Calculated properties

| Compound | Space group | System | Theory | Remark | Result |
|---|---|---|---|---|---|
| θ-alumina | C2/m | pair made of Mg replacing Al and Mg replacing Al, charge +1, spin 3/2, on the Al site with 4 O at a mean 1.77 Å and the Al site with 6 O at a mean 1.93 Å, about C1 symmetry, nucleus: O with 3 Al at 1.79 to 1.97 Å, 4.74 Å from the atom with the most spin | DFT-HSE06 | - | local p-channel spin population (PAW-sphere projection) 0.255 electrons |
| hydroxylated m-ZrO2(-111) at a bridging OH coverage of 4.5 nm⁻² | - | surface O atom (bonded to H and Zr, and to C of the adsorbate; donating an H bond to O; 0.5 Å above the adsorbate-free surface's top heavy atom) beside intact adsorbed acetone, surface coverage 0.75 nm⁻² | r2SCAN on r2SCAN+rVV10 geometries | a bond of the surface opens | ground-state QTAIM charge of O -1.25 e; Bader atomic charge q(O) in the core-hole final state, hole charge counted -0.82 e |
| α-cristobalite SiO2(101) with 4.9 single silanols per nm² | - | O atom (in C5H5FeO3; bonded to 2 O) of the adsorbed product of the step O-Fe(C5H5)* + O3 → O-Fe(C5H5O3)* (earlier: FeCp2 binds at O-H and loses Cp as CpH), coverage 0.61 per nm² | r2SCAN ΔSCF on r2SCAN+rVV10 geometries | its lab check passed, but had no case like this; the product may have lower forms; less sure, as electrons probably drifted into a level that the hole pulls down | E_B(O 1s) (adsorbate-free surface E_vac = 0, calibrated to one experimental line) 540.22 eV; XPS chemical shift of O 1s from the substrate component 2.24 eV; relaxation contribution to the O 1s chemical shift with respect to the substrate peak -0.50 eV |
| gaseous WCl5(OSiMe3)⁺ | - | doublet, cation of: pentachloro(trimethylsiloxo)tungsten | ωB97X-D3(BJ) | the ion is at best metastable | q_Hirshfeld(W) 0.66 e; lowest Hirshfeld (stockholder) charge at any one chlorine centre -0.03 e; most positive chlorine Hirshfeld atomic charge 0.06 e; Hirshfeld charge of the trimethylsilanolate ligand 0.26 e; unpaired spin population on tungsten from Hirshfeld analysis 0.01; lowest Hirshfeld spin population among the chlorine atoms 0.00 |
| W segregated at the Σ7 (321)[-111] symmetric tilt grain boundary in fcc Rh | - | segregation site: most open Rh, boundary area per solute atom = 0.81 nm² | DFT-r2SCAN | this method missed its lab check | energy change on moving the solute from a substitutional site in bulk Rh to the segregation site 0.16 eV |
| 3C-silicon carbide | - | pair made of Al replacing Si and a vacancy on the C sublattice, 3C polytype, charge 0, spin 1/2, about Cs symmetry, nucleus: Si with 4 C at 1.87 to 1.89 Å, 3.02 Å from the atom with the most spin, mean of 2 alike | DFT-HSE06 | - | spin density integrated over the atom's Voronoi cell 0.017 electrons; atomic s spin population ρ_s (PAW sphere) 0.003 electrons; local p-channel spin population (PAW-sphere projection) 0.005 electrons; d-orbital spin population in the atom's PAW sphere 0.004 electrons |
| gaseous BBr2OC(CH3)(O) | - | - | ωB97X-D3(BJ) | - | dipole moment 2.90 D |
| Si (silicon) | - | substitutional W impurity, charge -1, spin 1/2, about D2d symmetry, nucleus: W with 4 Si at 2.41 Å, part of the defect and with the most spin | DD-PBE0 on HSE06 geometries | transition-metal guests' couplings missed their lab check; the orbital term is left out, and may be large; the isotropic part lacks core polarization | b(¹⁸³W) (hyperfine tensor with A∥ = a + 2b) 15.0 MHz |
| bare monoclinic-phase HfO2 (-111) substrate | - | W atom (in F4W; bonded to 4 F, and to 2 O of the surface) of the adsorbed product of the step WF5* → WF4* + F* (earlier: WF6 dissociates at its bond to F), surface coverage 0.76 nm⁻² | r2SCAN ΔSCF on r2SCAN+rVV10 geometries | not checked against measurements; the product may have lower forms; less sure for a transition metal in a compound | initial-state contribution to the W 4f7/2 core-level shift relative to W bonded to 6 F in gas-phase WF6 -2.50 eV |
| wurtzite AlN with Mg on 25% of the cation sites and Zr on 25% of the cation sites, with the dopants confined to every second basal plane | - | stress-free, Al24Mg12Zr12N48 cell, lowest unconstrained path found for polarization reversal in 48 formula units | HSE06 on r2SCAN+rVV10 geometries | - | calculated E_gap (at the transition state) 3.04 eV |
| the gas-phase dissociative electron attachment e⁻ + Y(NH2)(NEtMe)2 → Y(NH2)(NEtMe)⁻ + NEtMe | - | - | ωB97M-V//ωB97X-D3(BJ) | not checked against measurements | thermodynamic threshold energy at 0 K 2.86 eV |
| elementary step SiH2I2(ads) → SiH2I(ads) + I(ads) on PF3-precovered (2.9 nm⁻²) δ-Ni2Si(100) with Ni termination, indexed in the b < a < c setting | - | 1.05 nm² of surface per periodic cell | harmonic transition-state theory on RPBE//rev-vdW-DF2 | the layer rearranges into a higher form than its reference, and a lower one may exist | log10(k_rev/s⁻¹) at 300 °C, per site at unit coverages 1.6; log10 of the reactive uptake coefficient at 300 °C, excluding site blocking by the layer -4.7 |
| beta-gallium oxide | C2/m | Rh replacing Ga, charge +2, spin 1, on the Ga site with 6 O at a mean 2.00 Å, about Cs symmetry, nucleus: Rh with 6 O at 1.91 to 2.01 Å, part of the defect and with the most spin | DD-PBE0 on HSE06 geometries | - | spin density integrated over the atom's Voronoi cell 1.092 electrons |
| GaN (gallium nitride) | - | pair made of In replacing Ga and Mg replacing Ga, charge 0, spin 1/2, about C1 symmetry, nucleus: Ga with 4 N at 1.92 to 1.95 Å, 5.05 Å from the atom with the most spin | PBEsol on HSE06 geometries | may not be the lowest state of this charge; the cell is far too small for this state; not a gapped ground state in this method; sensitive to the k-mesh; the isotropic part lacks core polarization | A_iso(⁶⁹Ga) -16.2 MHz; b(⁶⁹Ga) (axial hf term, A∥ = a + 2b) 1.20 MHz |
| amorphous In-Zn oxide (In:Zn = 1:2) | - | In atom (bonded to 5 O; to 6 O without the defect; 2.46 Å from the defect) at an O vacancy (charge +2; the missing O was bonded to 2 In and 2 Zn; nearest metals Zn at 1.9 Å, In at 1.9 Å, Zn at 2.0 Å, In at 2.5 Å and Zn at 3.0 Å) | LAK on r2SCAN geometries | such values missed their lab check, which had only other elements; a learned potential made the glass | ¹¹⁵In NMR quadrupolar coupling parameter C_Q -193 MHz |
| In atom occupying an W site in amorphous WSi2 | - | mean across local environments, one per site | DFT-r2SCAN | not checked against measurements; a learned potential made the glass; some hops differ from the host atom's; only 2 sites gave a value; sites were chosen for an easy hop of the host's atom | impurity–vacancy binding energy with a neighboring V_W (positive values mean attraction) 0.64 eV |
| amorphous In-Zn-O with In:Zn = 2:1 | - | O atom (bonded to 2 In and 2 Zn; 3.35 Å from the defect) at interstitial H (charge +1; as a hydroxyl; nearest metals In at 2.6 Å, In at 2.7 Å, In at 2.7 Å, Zn at 2.8 Å and In at 2.9 Å) | LAK on r2SCAN geometries | such values missed their lab check; a learned potential made the glass; includes a lasting rearrangement of the glass | NQCC C_Q for ¹⁷O 3.16 MHz |
| zb-GaN:Zn,W with Zn on 6.25% and W on 2.08% of cation sites | - | fully relaxed Ga44Zn3WN48 supercell, one special quasi-random structure | DFT-PBEsol | not checked against measurements | total energy difference with respect to the wurtzite phase 1.0 meV per formula unit |
| initially bare tetragonal SrTiO3(001), TiO2-ended, after replacing 5.0 O per nm² by 2 F each | - | reaction O(surface) + F2(g) → 2 F(surface) + 1/2 O2(g), 1.21 nm² cell | HSE06//r2SCAN+rVV10 | not checked against measurements; a rebuilt layer, which a real surface needn't reach; the slab may be too thin | ΔE_r averaged over coverage from 0 to this value -5.49 eV |
| F_O defect in melt-quenched amorphous InGaZnO4 (quench rate: 3 K/ps) | - | O position with an original first shell of Ga at 1.82 Å, Zn at 1.91 Å and In at 2.07 Å, E_C − E_F = 0, w.r.t. ½F2 and ½O2 | HISS | a learned potential made the glass; not checked against measurements; one site in one model | charged-state formation energy (q = +1) 0.10 eV |
| reaction Ti(C6H6)* → Ti(cyclo[CCHCHCHCHCH])* + H* on Si/Ti-terminated C54-TiSi2(131) (axes a < b < c) | - | - | harmonic transition-state theory on RPBE//rev-vdW-DF2 | - | log10 of the rate constant of the forward reaction in s⁻¹ at 200 °C 2.8; log10 of the rate constant of the forward reaction in s⁻¹ at 300 °C 4.6; log10 of the rate constant of the forward reaction in s⁻¹ at 400 °C 5.8; log10(k_rev/s⁻¹) at 300 °C, per site at unit coverages 9.7 |
| oxygen-assisted abstraction Ir(CH2CHCH2)3* + O* → Ir(CH2CHCH2)2(CH2CHCH)* + OH* on Ir(111) precovered with 5.0 O per nm² | - | 1.61 nm² of surface per periodic cell | RPBE//rev-vdW-DF2 | the barrier may be too high, as the path starts above the reactants' lowest state | barrier height from the separately adsorbed reactants 1.32 eV |
| dissociation of adsorbed Si3H8 into adsorbed SiH3SiH2SiH2 and H on the F-covered, Si-terminated Mo3Si(110) surface (14.8 F nm⁻²) | - | 1.35 nm² of surface per periodic cell | harmonic transition-state theory on RPBE//rev-vdW-DF2 | the surface itself rearranges; the layer rearranges into a lower form than its reference; the layer has a lower arrangement that the search missed; counts from the reactant's rearranged layer; the top may be too high, as its layer is in a higher form than the reactant's; may include a further rebuilding of the surface | log10(k_rev/s⁻¹) at 300 °C, per site at unit coverages 5.0 |
| AlN (aluminum nitride) | - | pair made of Mg replacing Al and Zn replacing Al, charge state 0, S = 1, approximately Cs symmetry | PBEsol on HSE06 geometries | - | integrated spin density summed over all Al sites 0.04 electrons; integrated spin density summed over all Mg sites 0.01 electrons; integrated spin density summed over all N sites 1.83 electrons; integrated spin density summed over all Zn sites 0.11 electrons |